Calculated properties

Formula	Symmetry	System	Method	Remark	Result	lab value
YFeNi₄O₈	No. 216	-	DFT-PBE	-	density of states within about 0.4 eV of the Fermi level 0.415 states/eV per atom; spin polarisation near the Fermi level 83.23 %; largest spin moment on one atom 3.481 μB	-
Hf₂S₂TeSe	No. 156	-	PBE+D3(BJ)	-	density of states within about 0.4 eV of the Fermi level 0.167 states/eV per atom	-
Mn₅Pd	No. 164	-	DFT-r2SCAN	-	density of states within about 0.4 eV of the Fermi level 1.275 states/eV per atom	-
CdCu₂O₃	No. 156	under biaxial strain of +1.6% in the (0001) plane, other dimensions fixed	DFT-PBEsol	-	density of states within about 0.4 eV of the Fermi level 0.792 states/eV per atom; spin polarisation near the Fermi level -12.48 %; largest spin moment on one atom 0.268 μB; energy relative to the unstrained cell 4.833 meV/atom; mean in-plane stress, positive in tension 4.043 GPa	-
Sr₃CdIrO₆	No. 167	biaxially strained by -0.8% in the (0001) plane	DFT (LDA)	doubtful	density of states within about 0.4 eV of the Fermi level 0.366 states/eV per atom; spin polarisation near the Fermi level -23.30 %	-
AuAg₉InSn	No. 99	[001] axis strained uniaxially by +2%	PBE+D3(BJ)+SOC	-	density of states within about 0.4 eV of the Fermi level 0.298 states/eV per atom	-
SnZrNb₂S₈	No. 156	-	PBE+D3(BJ)	-	density of states within about 0.4 eV of the Fermi level 0.342 states/eV per atom	-
Sb₁₀Te₃	No. 166	-	PBE+D3(BJ)	-	density of states within about 0.4 eV of the Fermi level 0.206 states/eV per atom	-
NiCu	No. 51	-	DFT-PBEsol	doubtful	density of states within about 0.4 eV of the Fermi level 1.097 states/eV per atom	-
1T'-molybdenum ditelluride	-	biaxially strained by +3% in the (001) plane	DFT (LDA)	-	density of states within about 0.4 eV of the Fermi level 0.413 states/eV per atom	-
cobalt aluminide (CoAl)	No. 166	C2/m atomic arrangement	DFT-PBE	-	density of states within about 0.4 eV of the Fermi level 0.907 states/eV per atom; spin polarisation near the Fermi level -38.50 %; largest spin moment on one atom 0.765 μB; energy relative to the R-3m order -0.006 meV/atom	-
W₂MoReS₈	No. 25	-	GFN1-xTB (tight binding)	doubtful: it relaxed to a cell whose proportions differ from the given one's by over 8%	density of states within about 0.4 eV of the Fermi level 0.217 states/eV per atom; shear modulus (Hill average) 25.17 GPa; Young's modulus (Hill average) 65.66 GPa	-
Cu₂NiO₄	No. 74	biaxially strained by -1% in the (001) plane	PW91	-	density of states within about 0.4 eV of the Fermi level 0.684 states/eV per atom; energy relative to the unstrained cell 0.476 meV/atom; mean in-plane stress, positive in tension -1.427 GPa	-
La₅Sn₃	No. 193	-	DFT-r2SCAN	doubtful: the average over energy may be far from the value at the Fermi level itself, and can even change the other way	density of states within about 0.4 eV of the Fermi level 0.901 states/eV per atom	-
iron monoantimonide (FeSb)	No. 63	under biaxial strain of -2.4% in the (001) plane, other dimensions fixed	DFT-PBEsol	-	density of states within about 0.4 eV of the Fermi level 0.805 states/eV per atom; largest spin moment on one atom 1.253 μB; energy relative to the unstrained cell 18.80 meV/atom; mean in-plane stress, positive in tension -7.862 GPa	-
aluminum antimonide (AlSb)	No. 63	-	DFT-PBE	-	density of states within about 0.4 eV of the Fermi level 0.324 states/eV per atom	-
AuCu₅Sn₆	No. 12	biaxially strained by +3% in the (010) plane	BLYP	-	density of states within about 0.4 eV of the Fermi level 0.392 states/eV per atom	-
Sr₂PdAu₃Ge₄	No. 24	-	DFT-r2SCAN	-	density of states within about 0.4 eV of the Fermi level 0.376 states/eV per atom; energy relative to the C222 order 1.375 meV/atom	-
VMo₂N₃	No. 194	-	DFT-PBEsol	-	density of states within about 0.4 eV of the Fermi level 0.465 states/eV per atom; energy relative to the P-6m2 order -13.73 meV/atom	-
FeZn13	C2/m	+1.5% biaxial strain in the (001) plane	DFT-PBEsol	-	density of states within about 0.4 eV of the Fermi level 0.298 states/eV per atom; mean in-plane stress, positive in tension 2.272 GPa	-
In8O8STe3	P4/mmm	-	DFT-r2SCAN	-	density of states within about 0.4 eV of the Fermi level 0.162 states/eV per atom	-
ordered Ta₀.₅Nb₀.₅C	No. 174	-	vdW-DF-cx	-	density of states within about 0.4 eV of the Fermi level 0.519 states/eV per atom	-
ZrTa2C3	P2/m	-	DFT-r2SCAN	-	density of states within about 0.4 eV of the Fermi level 0.277 states/eV per atom; energy relative to the P21/m order 18.18 meV/atom	-
chromium nitride (CrN)	No. 139	[110] axis strained uniaxially by -0.8%	DFT-PBE	-	density of states within about 0.4 eV of the Fermi level 0.513 states/eV per atom; largest spin moment on one atom 2.330 μB; energy relative to the unstrained cell 1.046 meV/atom; uniaxial stress, positive in tension -4.362 GPa	unstrained CrN (NaCl type): ordered moment = 2.4 μB (for Cr, low temperature, neutron diffraction)